Simulation summary

Calculations on a hydrogen interstitial defect (Hᵢ) in hexagonal CsPd₃TlPb₄ [P6/mmm] with r²SCAN yield a binding energy of one added H atom of -0.09 eV, a volume that one added H atom takes up of 5.7 Å³ and a change of the cell's net moment with one H atom added of 0.00 μB.